When a (120)-oriented surface of Mn5Pt6Sb5 [I-4] is calculated with r²SCAN, the surface energy per unit area is 1.00 J/m^2.
When Mg5InAl9Te20 [I-4] is calculated with r²SCAN+rVV10, the mass density is 4.44 g/cm³, the signed distance to the hull of all other phases (positive above) is 9 meV/atom and the cohesive energy of the solid is 3.40 eV/atom.
We ran r²SCAN on a (010)-oriented surface of YHf2WRe5 [C2221] and found that its E_vac − E_F is 3.71 eV.
When BaPrRu4Si2As2 [P4/mmm] is calculated with r²SCAN, the shear modulus is 59 GPa and the E is 148 GPa.